{"formula": "amorphous Ta2O5 with 4.7 OH per nm², carrying the product of O-H* + MoF6 → O-MoF5* + HF", "case": "reaction MoF5* + H2 → MoHF4* + HF, 1.27 nm² cell", "xc": "ωB97M-V//r2SCAN+rVV10", "remark": "not checked against measurements; one patch of a glass that a learned potential made; the precursor's own reaction is doubtful; the slab has a lower form", "reaction energy from the separated reactants to the separated products [eV]": 0.72}
{"formula": "metathesis reaction Ni(CH2CHCH2)2 + AlH3 → NiH(CH2CHCH2) + AlH2(CH2CHCH2) in the gas phase", "xc": "ωB97X-D3(BJ)", "molar reaction entropy ΔrS at T = 298 K and p = 1 bar [J/(mol K)]": 49.6, "ΔZPE of reaction [kJ/mol]": 2.4}
{"formula": "gaseous MoCpH", "case": "name: (cyclopentadienyl)hydridomolybdenum", "xc": "ωB97M-V without VV10//ωB97X-D3(BJ)", "remark": "a ground state's spin is unsure", "dipole moment μ [D]": 2.61}
{"formula": "freestanding (010)-oriented antipolar Pbca ZrO2 thin film with a thickness of 6 cation layers", "case": "indexing cell 10.1 Å × 5.3 Å × 5.1 Å, H2O uptake of 5 per 51 Å² per side", "xc": "PBEsol on r2SCAN+rVV10 geometries", "remark": "the same calculation in r2SCAN+rVV10 missed its lab check", "surface energy σ (mean of both faces, relative to the crystal and free H2O at 0 K) [J m⁻²]": -0.3, "total-energy change on adsorption per H2O added to the pristine slab (negative if stabilizing) [eV]": -1.202}
{"formula": "hydrogenated amorphous silicon carbide (SiC:H) with 42% H (modelled as Si40C44H60)", "case": "one He atom, at one cell's lowest site, centred 2.42 Å from the nearest atom of the undisturbed glass, closest contact He to H 2.44 Å", "xc": "PBE0-D3(BJ) on r2SCAN+rVV10 geometries", "remark": "not checked against measurements; the glass is a bond-switching model", "energy of solution from the gas phase (negative if energetically favourable) [eV]": -0.02}
{"formula": "Pb-substituted Ruddlesden-Popper Sr3Ti2O7 (2 Pb on Sr sites per 2 f.u.)", "case": "stress-free P-1 cell, most stable atomic arrangement found", "xc": "PBEsol", "remark": "not checked against measurements", "lowest zone-center optical phonon frequency of the 24-atom cell without LO-TO splitting [cm-1]": 56, "highest zone-centre optical phonon frequency in the 24-atom cell without LO-TO splitting [cm-1]": 803}
{"formula": "gas-phase dissociative ionization e⁻ + SnMe3Et → SnMe2Et + CH3⁺ + 2 e⁻", "xc": "ωB97M-V//ωB97X-D3(BJ)", "remark": "not checked against measurements", "thermochemical threshold at 0 K [eV]": 12.72}
{"formula": "uncovered (111) face of iridium", "case": "Mo atom (bonded to 2 O and 2 Cl, and to 2 Ir of the surface) of intact adsorbed MoO2Cl2, adsorbed at an areal density of 0.98/nm²", "xc": "RPBE ΔSCF on r2SCAN+rVV10 geometries", "remark": "its lab check passed, but had no case like this; partly dissociated, with a bond stretched by over 18%; its calibration, in a metal, may not carry over; at best metastable, as a reacted form is lower; less sure for a transition metal in a compound", "Mo 3d5/2 core-level binding energy relative to EF (calibrated against one experimental peak) [eV]": 229.43}
{"formula": "4H-SiC", "sg": "P63mc", "case": "vacancy of C next to a vacancy of Si, 4H polytype, charge +1, spin 3/2, on the hexagonal site of C and the hexagonal site of Si, about C3v symmetry, nucleus: C with 4 Si at 1.88 to 1.89 Å, 2.91 Å from the atom with the most spin, mean of 6 alike", "xc": "r2SCAN on HSE06 geometries", "remark": "a state with opposed spins is lower; not HSE06's ground state", "integrated spin magnetization in the atom's Voronoi volume [electrons]": 0.046}
{"formula": "two-atom system of uncharged Li and C in free space", "case": "lowest state found, E(AB) − E(A) − E(B)", "xc": "scalar-relativistic Hartree-Fock", "remark": "not checked against measurements", "energy relative to the separated atoms at R = 0.6 Å [eV]": 37.94, "energy relative to the separated atoms at R = 0.7 Å [eV]": 24.97, "energy relative to the separated atoms at R = 0.8 Å [eV]": 17.43, "energy relative to the separated atoms at R = 0.9 Å [eV]": 12.43, "energy relative to the separated atoms at R = 1 Å [eV]": 8.804, "energy relative to the separated atoms at R = 1.1 Å [eV]": 6.128}
{"formula": "BaTiO3 (perovskite)", "case": "R3m, relaxed at zero stress, pseudocubic axes a ≤ b ≤ c, monodomain, mechanically clamped response at 0 K", "xc": "r2SCAN+rVV10 with PBEsol's Born charges and ε∞", "remark": "this method missed its lab check; the cell is polar, so this may be a frozen ferroelectric's response", "static dielectric constant ε0 in the a direction": 49.2, "static relative permittivity along the b axis": 49.2, "zero-frequency relative permittivity for E ∥ c": 48.3}
{"formula": "CH3CCH adsorbed on the Mo/N-terminated (001) surface of β-Mo2N", "xc": "detailed balance with unit sticking on rev-vdW-DF2", "remark": "this method missed its lab check on binding energies", "log10 of the rate constant for desorption in s⁻¹ at 200 °C": -11.8, "log10 of the rate constant for desorption in s⁻¹ at 300 °C": -6.6, "log10 of the rate constant for desorption in s⁻¹ at 400 °C": -3.0}
{"formula": "Ag2Sr3", "sg": "R-3", "case": "structure optimized with r2SCAN", "xc": "LAK + Boltzmann transport with a constant mean free path", "remark": "not checked against measurements", "Δρ⊥/ρ0 (orbital, averaged over three axes, Bλ = 100 T·nm) [%]": 6.1, "Δρ⊥/ρ0 (orbital, averaged over three axes, Bλ = 1000 T·nm) [%]": 110, "relative resistivity change from orbital motion in a longitudinal magnetic field, averaged over three axes at Bℓ = 100 T nm [%]": 3.7, "relative resistivity change from orbital motion in a longitudinal magnetic field, averaged over three axes at Bℓ = 1000 T nm [%]": 44}
{"formula": "zinc-blende InP", "case": "Hf incorporated on the In sublattice (HfIn), [defect] = 1×10²⁰ cm⁻³, q = +1, ignoring scattering from mobile carriers", "xc": "r2SCAN + T-matrix and Boltzmann transport", "remark": "this method missed its lab check on dopants that give free carriers", "average mass-only phonon-defect scattering rate at 0.5 THz [ns⁻¹]": 0.017, "average mass-only phonon-defect scattering rate at 1 THz [ns⁻¹]": 0.50, "average mass-only phonon-defect scattering rate at 1.5 THz [ns⁻¹]": 11, "average mass-only phonon-defect scattering rate at 2 THz [ns⁻¹]": 19, "average mass-only phonon-defect scattering rate at 3 THz [ns⁻¹]": 10}
{"formula": "reaction H2O2 + Si(OH)3(OSi(OH)3) → Si(OH)3(OOH) + Si(OH)4 in aqueous solution", "case": "un-ionized molecules at 1 M in pure water, without explicit solvation", "xc": "PBE0-D3(BJ)/SMD//B3LYP-D4", "remark": "checked against only a few measurements", "Gibbs free energy of reaction at 25 °C [kJ/mol]": 25.3}
{"formula": "MeSH adsorbed on Ru(0001), with a full layer of H in fcc hollows", "case": "coverage 0.99 per nm², intact", "xc": "r2SCAN+rVV10", "remark": "not checked against measurements", "adsorption energy, defined as E(adsorbate/surface) − E(surface) − E(free adsorbate) [eV]": -0.40}